Calculated properties

We ran PET-OMAD-S (machine-learned potential) on Al3AsGa2N4 (space group R3m, No. 160) (remark: without LO-TO splitting) and found that its highest Γ-point phonon frequency is 753 cm-1. We ran PET-MAD-S 1.6 (machine-learned potential) on C2MoSi (space group P6_3mc, No. 186) and found that its mean atomic volume is 11.5 Å^3/atom. We ran rVV10 on a sheet of SnBi2Se2Te2 (remark: doubtful) and found that its electron affinity (EA) is 4.68 eV. We ran DFT (r2SCAN) on Zn3SO2 (space group Cmc21) and found that its theoretical electronic band gap is 1.84 eV. We ran DFT (r2SCAN) on HfZr3CN3 (space group R3m) (+1.5% uniaxial strain along [1-100]) and found that its mean atomic volume is 12.3 Å^3/atom. We ran PBE+D3 on Al (space group Fm-3m, No. 225) and found that its N(E) within ~0.2 eV of E_F is 0.387 states/eV per atom, its average Fermi velocity is 14.93 10⁵ m/s, its Voigt–Reuss–Hill shear modulus is 36.34 GPa, its Young's modulus (Voigt–Reuss–Hill average) is 95.27 GPa, its elastic constant C11 is 125.0 GPa and its elastic constant C12 is 63.38 GPa. When Al (Fm-3m) is measured, the shear modulus is 27 GPa (fcc), the Young's modulus is 71 GPa (350 K), the C11 is 106.8 GPa (single crystal, 298 K, adiabatic) and the C12 is 60.9 GPa (fcc, single crystal, 298 K). We ran r2SCAN+rVV10 on PtNiTe2 (space group R3m) and found that its N(E) within ~0.2 eV of E_F is 0.488 states/eV per atom and its average Fermi velocity is 7.402 10⁵ m/s. We ran DFT (PBE) on Al3S4 (space group Fd-3m, No. 227) ([001]–[110] shear strain: +3.38%) and found that its N(E) within ~0.4 eV of E_F is 0.234 states/eV per atom. When a two-dimensional crystal of BiSbTe3 is calculated with HSE06@PBE, the valence band maximum below the vacuum level is 5.45 eV. We ran DFT (PBEsol) on NbW3 (space group Ama2, No. 40) and found that its formation energy per atom is 0.09 eV atom⁻¹. We ran DFT (PBEsol) on O4SiTi (space group Cmmm, No. 65) (remark: without LO-TO splitting) and found that its highest Γ-point phonon frequency is 849 cm-1. We ran DFT (PBE) on a two-dimensional crystal of MoSe2Te2Zr and found that its net magnetization is 0.05 μB per atom.